Simulation summary

Q: What does RPBE-D3//r2SCAN+rVV10 give for (2,4-dimethylpentadienyl)(ethylcyclopentadienyl)ruthenium adsorbed on amorphous Si2N2O with 1.7 NH2, 3.4 OH and 3.4 NH per nm² (not dissociated, surface concentration 0.85E14 cm-2) (remark: not checked against measurements; one small patch, and a learned potential made the glass; the surface is metastable, as it has a lower form)?
A: The adsorption energy (negative if bound) is -0.95 eV.

Task: estimate the transition-state theory on HSE06-D3(BJ)//r2SCAN+rVV10 result for the etch step (*Ge)2(*GeH)SiH + HCl(g) → (*Ge)2SiHCl + *GeH2 (HCl breaking the Si-Ge dimer bond) on Si0.5Ge0.5(100)-(2×1), with one H on each dimer atom (starting geometry around one Si atom: Si-H bond of 1.49 Å, Si-Ge bonds of 2.38, 2.39 and 2.44 Å, in a cell of 1.22 nm²) (remark: r2SCAN+rVV10 missed its lab check on barriers; one random arrangement of the alloy).
Answer: log10 of the rate of crossing the barrier in s⁻¹ (from the gas at 1 Torr, per free site, 25 °C) -17.8, log10 of the rate of crossing the barrier in s⁻¹ (from the gas at 1 Torr, per free site, 250 °C) -8.8, log10 of the rate of crossing the barrier in s⁻¹ (from the gas at 1 Torr, per free site, 600 °C) -3.8, log10 of the rate constant of crossing the barrier in s⁻¹ (from the adsorbed state, 25 °C) -12.2 and log10 of the rate constant of crossing the barrier in s⁻¹ (from the adsorbed state, 250 °C) -2.3

Q: What does r2SCAN molecular dynamics give for one impact of a neutral 15 eV Ar atom on pristine Si(100) in the p(2×2) asymmetric-dimer structure (incidence ⊥ surface, top-layer Si 1.79 Å off the incident axis, another Si 0.84 Å off it at depth 1.4 Å, slab T = 0 K, depth from the top host atom (+ below, − above)) (remark: one trajectory, not a mean)?
A: The distance from the projectile to its nearest atom (at 44.7 fs) is 1.97 Å, the distance from the projectile to its nearest atom (at 53.8 fs) is 2.09 Å, the distance from the projectile to its nearest atom (at 84.1 fs) is 2.07 Å, the distance from the projectile to its nearest atom (at 108.1 fs) is 2.58 Å, the distance from the projectile to its nearest atom (at 126.1 fs) is 2.95 Å and the distance from the projectile to its nearest atom (at 162.1 fs) is 3.93 Å.

Task: estimate the transition-state theory on optB88-vdW//r2SCAN+rVV10 result for H2O adsorbed on a full inhibitor layer of pivalic acid (bound by tBuCOOH → C5H9O2* + ½ H2; 3.4 per nm²) on Cu (111), bare (1.48 nm² supercell, gas pressure 10 Pa) (remark: r2SCAN+rVV10 missed its lab check on layers' densities and losses).
Answer: log10 of the equilibrium fractional coverage by the intact molecule, ignoring reactions (250 °C) -3.0

Task: estimate the r²SCAN result for P at the Σ7 (0001) twist grain boundary in hcp Ru (one impurity atom per 1.33 nm²) (remark: only its sign was checked against measurements).
Answer: Rice-Wang change in the work of separation per solute atom (negative if embrittling) (solute at its most stable site on either fracture surface) -1.52 eV and change in the work of separation per area (solute at its most stable site on either fracture surface) -0.18 J/m²

Task: estimate the r²SCAN result for Be replacing Si (BeSi) in quartz (silicon(IV) oxide) in P3_221, #154 (M_tot = 1 μ_B at q = +1, M_tot = 0 μ_B at q = 0) (remark: the same atoms are lower as another defect; the spin is unsure; this method missed its lab check).
Answer: transition level above valence band (+1/0) 0.14 eV and transition level below conduction band (+1/0) 6.46 eV

Task: estimate the r2SCAN with semicore states result for an O atom (bonded to 3 In and 1 Ga at 1.99 to 2.28 Å) in amorphous In-Ga-Zn oxide (In:Ga:Zn = 3:1:1) (defect-free, quenched sample 2) (remark: such values missed their lab check; a learned potential made the glass).
Answer: quadrupole coupling C_Q of ¹⁷O 2.02 MHz

Task: estimate the r2SCAN-D4/SMD//B3LYP-D4 result for H2SO4-mediated Si–O bond hydrolysis in Si(OSiH3)2F–OSiH3 (SiO2 cluster model) in water (reactants plus 3 explicit H2O, preformed etchant complex conc. 1 M, associative mechanism) (remark: this method missed its lab check; the change with temperature is unreliable).
Answer: log10 of the Eyring rate per bond in s⁻¹ (80 °C, 1 mol/L of preassociated etchant) 1.0 and log10 of the Eyring rate per bond in s⁻¹ (160 °C, 1 mol/L of preassociated etchant) 1.2

Task: estimate the HSE06 on r2SCAN+rVV10 geometries result for Y/Ta-codoped ZrO2 in the antipolar Pbca phase, 12.5 cation% Y and 12.5 cation% Ta (zero pressure, one Zr24Y4Ta4O64 SQS) (remark: not checked against measurements).
Answer: energy relative to the polar Pca21 phase -5.1 meV per formula unit

Task: estimate the GGA-PBEsol result for the Σ39 (752)[-111] symmetric tilt grain boundary in bcc Ta (remark: not checked against measurements).
Answer: work of separation 4.32 J/m²

Task: estimate the PBE0-D3(BJ) result for the gas-phase reaction P(NEtMe)3 + H2O → P(NEtMe)2(OH) + HNEtMe.
Answer: magnitude of the transition state's imaginary frequency 190 cm-1, O-H distance in the transition state (breaking bond) 1.555 Å, P-N distance in the transition state (breaking bond) 1.954 Å, N-H distance in the transition state (forming bond) 1.066 Å and P-O distance in the transition state (forming bond) 2.178 Å

Q: What does ωB97M-V/C-PCM//B3LYP-D4 give for aqueous Si-O scission with HCl as the etching species (Si(OSiH3)(OH)2-OSiH3 cluster for SiO2) (reactants plus 3 explicit H2O, preformed etchant complex conc. 1 M, associative mechanism) (remark: this method missed its lab check; the change with temperature is unreliable)?
A: The log10 of the Eyring rate per bond in s⁻¹ (80 °C, 1 mol/L of preassociated etchant) is -1.0.

Q: What does r2SCAN+rVV10 give for the removal of one surface atom as IrF4(g) on initially clean Ir(111) after adsorption of 11.8 F atoms per nm² (in-plane supercell area: 0.76 nm2) (remark: not checked against measurements; an upper bound)?
A: The removal energy (at the easiest site found, with any ligands taken from the surface) is 4.79 eV.

Q: What does PBEsol ΔSCF on r2SCAN geometries give for C replacing N (CN) in h-boron nitride (at the measured lattice, charge -1, atom: N with 3 B at 1.42 to 1.47 Å, 2.5 Å from the defect) (remark: such values missed their lab check)?
A: The core-level N 1s binding-energy shift (relative to the perfect crystal) is -1.28 eV.

Task: estimate the PBEsol ΔSCF on r2SCAN+rVV10 geometries result for a C atom (bonded to 3 H and Si; one of 3 alike) of intact adsorbed SiMe3Cl on pristine (0001) facet of α-phase Al2O3 (θ = 0.73 nm⁻²) (remark: its lab check passed, but had no case like this; at best metastable, as a reacted form is lower).
Answer: core-level C 1s binding energy (from the vacuum level of the adsorbate-free surface, calibrated to one measured line) 289.77 eV

Task: estimate the LAK on r2SCAN geometries result for an O atom (bonded to 1 In and 2 Ga; 3.50 Å from the defect) at interstitial H (charge +1; as a hydroxyl; nearest metals Ga at 2.4 Å, Zn at 2.6 Å, Ga at 2.6 Å, Ga at 3.1 Å and Zn at 3.1 Å) in amorphous InGaZnO4 (remark: such values missed their lab check; a learned potential made the glass).
Answer: quadrupole coupling C_Q of ¹⁷O 4.93 MHz

Q: What does r²SCAN give for the perfect 0° (screw) dislocation in gallium(III) antimonide in F-43m, #216 (slip vector 1/2⟨110⟩, dislocation line ∥ ⟨110⟩, minimum-energy core of those found, 21 Å between the two cores of the dipole) (remark: not checked against measurements; a split core, whose energy depends on the cell; the lowest core is split in two, so its energy depends on the cell)?
A: The core energy (core radius b) is 0.267 eV/Å and the line energy (core and elastic parts) is 0.597 eV/Å.

Task: estimate the RPBE on rescaled r2SCAN geometries result for a free-standing 1.84 nm thick (110) film of CuAl2 in I4/mcm (17 atomic layers, both faces Al-terminated and cut 1.35 Å above the next Al layer, 300 K, current along [1-1-1]) (remark: not checked against measurements).
Answer: ballistic conductance per width 19.5 G₀/nm, ballistic conductance per cross-sectional area 0.805 ×10¹⁵ S/m², ratio to the bulk's ballistic conductance per area 0.829 and ratio to the bulk's conductivity (at the same constant relaxation time) 0.635

Task: estimate the rev-vdW-DF2 result for Pt substituting for Se in free-standing monolayer 2H-MoSe2 (remark: a lower bound, as the guest's own compounds aren't counted; not checked against measurements).
Answer: formation energy when neutral (Mo-rich, with Pt from fcc Pt) 1.80 eV and formation energy when neutral (Se-rich, with Pt from fcc Pt) 2.72 eV

Task: estimate the optB88-vdW//rev-vdW-DF2 result for the RhCl(CO)2* fragmentation step giving RhCl(CO)* + CO* on a RhAl(110) slab with an Al/Rh mixed termination (remark: this method puts whole depositions too far uphill).
Answer: reaction energy (each species adsorbed separately) -0.70 eV

Task: estimate the transition-state theory on PBE0-D3(BJ) with Lindemann falloff result for the gas-phase reaction Rh(CH2CHCH2)3 → Rh(CH2CHCH2) + CH2CHCH2CH2CHCH2 (remark: the same calculation in ωB97M-V missed its lab check on main-group rates; the saddle lies below the separated products).
Answer: log10 of the rate constant in s⁻¹ (300 °C, in 100 Pa of N2) 0.7

Q: What does HSE06 on r2SCAN geometries give for an In atom (bonded to 6 O at 2.13 to 2.36 Å) in amorphous In-Ga-Zn oxide (In:Ga:Zn = 1:1:4) (defect-free, quenched sample 4) (remark: such values missed their lab check, which had only other elements; a learned potential made the glass)?
A: The quadrupole coupling C_Q of ¹¹⁵In is -205 MHz.

Q: What does r2SCAN+rVV10 give for antipolar orthorhombic (Pbca) ZrO2 with Bi on 18.8% of the cation sites and compensating vacancies on 4.69% of the O sites (stress-free, one quasi-random Zr26Bi6O61 cell)?
A: The volume per cation site is 35.08 Å³.

Task: estimate the r2SCAN+rVV10 result for Ca-alloyed SrTiO3 perovskite with 4 Ca on the Sr sublattice per 8 formula units (one quasi-random cell, (001) film at +3% biaxial strain, space group Pm) (remark: not checked against measurements; for one orientation of the dopants).
Answer: effective coordination number of Ca 7.8, largest displacement of Ca from its ideal site 0.59 Å, mean bond length of Ti 1.918 Å, shortest bond of Ti 1.802 Å, effective coordination number of Ti 4.9 and largest displacement of Ti from its ideal site 0.29 Å